Computed values

1. isolated O2 molecule on unsupported graphene with a V_6 pore (one hexagon removed) lined by 6 O atoms in place of C, translocation transition state: r2SCAN+rVV10 (remark: within the noise) imaginary frequency along the reaction coordinate with the sheet fixed 18 cm^-1
2. H2S/porous h-BN (one molecule, free-standing monolayer, one six-atom ring removed, one H on each of the 6 pore-edge atoms), translocation transition state: r2SCAN+rVV10 (remark: within the noise) imaginary frequency along the reaction coordinate with the sheet fixed 33 cm^-1